Compound & Space group & Method & E$_f$ [eV/atom] \\
\hline
tantalum telluride TaTe$_4$ & P4/mcc & r²SCAN & -0.28 \\